* tin magnesium oxide SnMgO₂ (#11): PW91 computed bandgap 1.80 eV
* GeSiC₂ (#156): GLLB-SC computed bandgap 2.89 eV
* MnFePt2 (P4/mmm): r²SCAN (remark: not the ground state) computed bandgap 0.00 eV
* behierite (BTaO₄): PBEsol computed bandgap 3.59 eV
* Se (Pm-3m): PBEsol computed bandgap 0.00 eV [measured: Se (trigonal): band gap = 1.8 eV (300 K, direct)]
* hexagonal YAlO₃: PBE computed bandgap 3.59 eV
* hexagonal delafossite ScCuO₂, (0001)-plane biaxial strain: +0.8%: HSE06 (remark: doubtful: the step to a band edge, which was taken from another method's bands, may not hold here) computed bandgap 3.80 eV [measured: unstrained ScCuO2 (phase not stated): optical gap = 3.3 eV]
* β-Si₃N₄ (#176): HSE06@PBE computed bandgap 5.72 eV [measured: Si3N4 (amorphous): band gap = 5.0 eV (298 K)]
* sodium magnesium arsenide NaMgAs (#129): HSE06@PBE computed bandgap 1.64 eV
* Mo₄Se₇S, 2D sheet, biaxial in-plane strain ε = -1%: PBEsol computed bandgap 1.58 eV
* RbAg3O2 (P-3m1): LDA computed bandgap 1.21 eV
* Sb₂Te₃, 2D sheet, biaxial in-plane strain ε = +1%: PBE computed bandgap 0.60 eV